First-principles data

At the r2SCAN meta-GGA level, SrThBr₆ in R3̄ ((0001) biaxial strain, ε = +2%) shows a lattice constant a of 7.352 Å, a lattice constant c of 19.95 Å, a density of 4.262 g/cm³, a mean distance to the nearest neighbour of 2.879 Å, a shortest distance from Th to its first shell of neighbours of 2.851 Å and a longest distance from Th to its first shell of neighbours of 2.851 Å.
At the r2SCAN meta-GGA level, CdGa₂SiN₄ in I4̄2m (under 10 GPa pressure) shows a lattice constant a of 4.593 Å, a lattice constant c of 8.378 Å, a density of 6.314 g/cm³, a mean distance to the nearest neighbour of 1.836 Å and a mean distance from the Ga site to its 4 nearest neighbours of 1.937 Å.
At the r2SCAN meta-GGA level, ordered Cs₀.₂₅Rb₀.₇₅Sr₀.₅Ca₀.₅As in Fmm2 (under 1 GPa pressure) shows a lattice constant a of 10.46 Å, a lattice constant b of 10.46 Å, a lattice constant c of 15.90 Å, a density of 3.604 g/cm³, a mean distance to the nearest neighbour of 3.157 Å and a shortest distance from Rb to its first shell of neighbours of 3.431 Å.
At the r2SCAN meta-GGA level, MgCd₂SSe₂ in Immm shows a lattice constant a of 3.922 Å, a lattice constant b of 5.537 Å, a lattice constant c of 11.80 Å, a density of 5.692 g/cm³, a mean distance to the nearest neighbour of 2.728 Å and a mean distance from S to its 6 nearest neighbours of 2.737 Å.
According to r2SCAN meta-GGA, Sc3NiCu2 in Cmmm (+1.5% biaxial strain in the (001) plane) has a lattice constant a of 4.610 Å, a lattice constant b of 13.78 Å, a lattice constant c of 3.160 Å, a density of 5.307 g/cm³, a mean distance to the nearest neighbour of 2.763 Å and a shortest distance from Cu to its first shell of neighbours of 2.790 Å.
At the r2SCAN meta-GGA level, RbBe₂F₅ in C2 shows a lattice constant a of 8.185 Å, a lattice constant b of 4.475 Å, a lattice constant c of 6.155 Å, a density of 2.934 g/cm³, a mean distance to the nearest neighbour of 1.684 Å and a β of the conventional cell of 94.74 °.
When unstrained NiO (NaCl type, rhombohedrally distorted, R-3m) is measured, a = 4.18 Å. When unstrained NiO (trigonal, R-3m) is measured, the density is 6.79 g/cm³ (296 K, X-ray density). At the DFT (PBEsol) level, NiO in R3̄m (uniaxial [112̄0] strain of -1.5%) shows a lattice constant a of 2.921 Å, a lattice constant c of 7.138 Å, a density of 7.123 g/cm³, a mean distance to the nearest neighbour of 2.054 Å, a shortest distance from Ni to its first shell of neighbours of 2.054 Å and a longest distance from Ni to its first shell of neighbours of 2.064 Å.
At the r2SCAN meta-GGA level, Ca2Sn3O8 in C2/m (+2% uniaxial strain along [010]) shows a lattice constant a of 11.33 Å, a lattice constant b of 6.476 Å, a lattice constant c of 5.293 Å, a density of 5.163 g/cm³, a mean distance to the nearest neighbour of 2.099 Å and a shortest distance from Sn to its first shell of neighbours of 2.049 Å.